According to WC, zinc-blende InP (F-43m) has a hole conductivity effective mass (directional harmonic mean) of 0.102 mₑ. Measurements on it find a hole mass of 0.64 m_e (density-of-states).